Computed values

We ran r2SCAN on Au3Mo in P63/mmc (on the lattice of MoIr3) and found that its calculated bandgap is 0.0 eV.
When Ti4Mo3Cu in Pmmm is calculated with LDA (remark: doubtful: it includes the strain energy of another functional's geometry), the formation energy per atom is -0.1 eV atom⁻¹.
When Ta2O5 in C2/m is calculated with rVV10, the mean first-shell distance ⟨R⟩ for the Ta site is 1.964 Å.
We ran r2SCAN on SnAu4Pd in C2/m (+1.5% biaxial strain in the (010) plane) and found that its D(E) averaged from about 0.2 eV below to about 0.2 eV above E_F is 0.328 states/eV per atom, its E_strained − E_unstrained is 2.285 meV per atom and its average of the two in-plane principal stresses (tension taken as positive) is 1.263 GPa.
When hcp Ru in P63/mmc (+2% uniaxial strain along [1-100]) is calculated with GFN1-xTB (tight binding) (remark: without LO-TO splitting), the maximum zone-center phonon frequency (no LO-TO splitting) is 197 cm-1.
We ran r2SCAN on AlCu2Pd in P4/mmm and found that its D(E) averaged from about 0.2 eV below to about 0.2 eV above E_F is 0.373 states/eV per atom, its mean Fermi speed is 7.056 10⁵ m/s, its G_VRH is 57.04 GPa, its Hill-averaged Young's modulus is 153.4 GPa, its C11 is 203.6 GPa and its C12 is 158.5 GPa.
When CuBS2 in I-42d (+1.5% uniaxial strain along [001]) is calculated with PBEsol, the E_strained − E_unstrained is 1.094 meV per atom and the uniaxial stress (tension positive) is 1.764 GPa.
We ran optB88-vdW on InTi2Hf in P4/mmm and found that its formation energy per atom is -0.1 eV atom⁻¹.
We ran r2SCAN on CuCrTe4 in P2/m (+3% biaxial strain in the (100) plane) and found that its D(E) averaged from about 0.2 eV below to about 0.2 eV above E_F is 0.287 states/eV per atom, its spin polarization near the Fermi level is -4.30 %, its largest on-site spin moment is 3.277 Bohr magnetons, its E_strained − E_unstrained is 12.29 meV per atom and its average of the two in-plane principal stresses (tension taken as positive) is 2.325 GPa.
When BiPbPtO6 in P312 (+1.2% biaxial strain in the (0001) plane) is calculated with PBEsol, the D(E) averaged from about 0.2 eV below to about 0.2 eV above E_F is 0.378 states/eV per atom, the E_strained − E_unstrained is 2.610 meV per atom and the average of the two in-plane principal stresses (tension taken as positive) is 2.457 GPa.
When Zn5S4Te in I-4m2 is calculated with LDA, the volume is 20 A^3/atom.
When 2H-YCuO2 in P63/mmc (-1.6% uniaxial strain along [0001]) is calculated with PBEsol, the lowest optical-branch frequency at the BZ center (negative for an imaginary mode) is 30.81 cm-1, the average high-frequency dielectric constant is 5.089, the zero-frequency electronic refractive index (directional average) is 2.256 and the optical anisotropy Δn (n_e − n_o) is -0.146.